Crystal	Space group	System	Method	Remark	Result
ordered Zr₀.₇₅Ti₀.₂₅As(112̄0) surface	P3m1	5.6 Å thick film	r²SCAN+SOC	-	density of states within about 0.2 eV of the Fermi level 0.474 states/eV per atom
Mo1 S6 V2	C2/m	2D sheet, 2-layer	DFT-LDA	doubtful	density of states within about 0.2 eV of the Fermi level 0.404 states/eV per atom
AlB2-type GdB₂	-	-	DFT (r2SCAN)	-	density of states within about 0.2 eV of the Fermi level 0.387 states/eV per atom; mean Fermi velocity 5.098 10⁵ m/s; spin polarisation near the Fermi level -36.42 %; largest spin moment on one atom 6.917 μB
Ge6 In1 Te8	R3̄	2D sheet, 2-layer	rev-vdW-DF2	-	density of states within about 0.2 eV of the Fermi level 0.549 states/eV per atom
Al2 Hf3(100) surface	P4₂/mnm	7.5 Å thick film	DFT (r2SCAN)	-	density of states within about 0.2 eV of the Fermi level 1.008 states/eV per atom
Mg1 Ru5 Y6(001) surface	Immm	14.4 Å thick film	DFT (PBEsol)	-	density of states within about 0.2 eV of the Fermi level 0.804 states/eV per atom
Mo4 V5(110) surface	I4/mmm	6.4 Å thick film	DFT (r2SCAN)	-	density of states within about 0.2 eV of the Fermi level 1.136 states/eV per atom
Cr1 Ta2(001) surface	I4/mmm	19.3 Å thick film	DFT (r2SCAN)	-	density of states within about 0.2 eV of the Fermi level 0.855 states/eV per atom
Sc2ZrN3	P-3m1	(10-10) surface, 8.3 Å film	DFT (r2SCAN)	-	density of states within about 0.2 eV of the Fermi level 0.355 states/eV per atom
Nb1 Sb1 Si1(101) surface	P4/nmm	13.3 Å thick film	DFT-LDA	-	density of states within about 0.2 eV of the Fermi level 0.605 states/eV per atom
ordered Ba₂As₀.₅P₀.₅(101) surface	P4/mmm	17.6 Å thick film	hybrid DFT (HSE06)	-	density of states within about 0.2 eV of the Fermi level 0.465 states/eV per atom
YNi4GaAl2	R-3m	(10-10) surface, 5.8 Å film	DFT (PBEsol)	-	density of states within about 0.2 eV of the Fermi level 0.661 states/eV per atom
Au1 In3 Sr2(010) surface	Cm	7.3 Å thick film	hybrid DFT (HSE06)	-	density of states within about 0.2 eV of the Fermi level 0.599 states/eV per atom
LaZnAl	C2/m	(110) surface, 7.9 Å film	r²SCAN+SOC	-	density of states within about 0.2 eV of the Fermi level 0.743 states/eV per atom
As1 Ba1 Pd1(112̄0) surface	P6̄m2	6.5 Å thick film	DFT (r2SCAN)	-	density of states within about 0.2 eV of the Fermi level 0.994 states/eV per atom
Ag2 Co2 Cu3	C2/m	-	DFT (PBEsol)	-	density of states within about 0.2 eV of the Fermi level 0.836 states/eV per atom; spin polarisation near the Fermi level -63.55 %; largest spin moment on one atom 1.630 μB
TaRu2In	Fm-3m	(110) surface, 6.7 Å film	DFT (PBEsol)	doubtful	density of states within about 0.2 eV of the Fermi level 0.847 states/eV per atom
Ge2 La1 Ni1	Cmcm	-	hybrid DFT (HSE06)	-	density of states within about 0.2 eV of the Fermi level 0.362 states/eV per atom
Mg1 Pd2 Sc3	-	(110)-oriented slab, t ≈ 12 Å, outermost Mg atoms replaced with Li	DFT (PBEsol)	-	density of states within about 0.2 eV of the Fermi level 0.926 states/eV per atom
Se2 Sn1	R3̄m	2D sheet, 5-layer	rVV10	-	density of states within about 0.2 eV of the Fermi level 0.256 states/eV per atom
Ti4Nb2CN5	C2/m	(100) surface, 4.5 Å film	DFT (r2SCAN)	doubtful	density of states within about 0.2 eV of the Fermi level 0.476 states/eV per atom
Cu1 La2 Pd2	Immm	-	HISS+SOC	-	density of states within about 0.2 eV of the Fermi level 0.580 states/eV per atom
Cr1 Zn1 Zr2	P4/mmm	-	r²SCAN+SOC	-	density of states within about 0.2 eV of the Fermi level 1.065 states/eV per atom
Ni2InSn2	-	(100) film, about 9 Å thick ({100} on the underlying tetragonal axes), with Bi for the outermost Sn	v2-sregTM	doubtful	density of states within about 0.2 eV of the Fermi level 0.508 states/eV per atom